carbon-bridged OSG (SiCOH) with bridging CH2:O = 1:3 (model Si32C16O48H32), reaction Si-C + HCl → Si-Cl + H-C of one molecule with one Si-C bond, at a typical Si–C linkage of 1.84 Å, target Si bonded to 3 O and 1 C, leaving C to 2 H and 2 Si, with Si–C–X angles of 105°, 106° and 132° by r2SCAN+rVV10 (remark: not checked against measurements; the glass is a bond-switching model) → energy of the unreacted molecule adjacent to the bond vs. the isolated molecule and guest-free glass -0.36 eV
PSG with a 1:8 P:Si atomic ratio (modeled as Si32P4O74), reaction Si-O + HCl → Si-Cl + H-O of one molecule with one Si-O bond, a single typical 1.62 Å bond between the attacked Si (bound to 4 O) and the leaving O (bound to 2 Si, bond angle 141°) by r2SCAN+rVV10 (remark: not checked against measurements; the glass is a bond-switching model) → energy of the unreacted molecule adjacent to the bond vs. the isolated molecule and guest-free glass 0.09 eV
amorphous SiBCN containing 8 atomic percent hydrogen (modeled as Si28B24N54C8H10), reaction B-C + H2 → B-H + H-C of one molecule with one B-C bond, for cleavage of one typical 1.55 Å bond between the attacked B center with 2 N and 1 C ligands and a leaving C shared by 2 B and 2 Si at 99, 111 and 118 degrees to that bond by r2SCAN on r2SCAN+rVV10 geometries (remark: not checked against measurements; the glass is a bond-switching model; this glass's gap and easiest reactions may be those of defects) → energy of the unreacted molecule adjacent to the bond vs. the isolated molecule and guest-free glass -0.01 eV
non-crystalline SiC hydrogenated to 42 at.% H (cell formula Si40C44H60), reaction Si-H + NH3 → Si-NH2 + H2 of one molecule with one Si-H bond, attack at Si bearing 1 H and 3 C, leaving H attached to 1 Si, at one 1.5 Å bond selected for a low-energy product by rev-vdW-DF2 on r2SCAN+rVV10 geometries (remark: not checked against measurements; the glass is a bond-switching model; other bonds change too) → energy of the unreacted molecule adjacent to the bond vs. the isolated molecule and guest-free glass 0.67 eV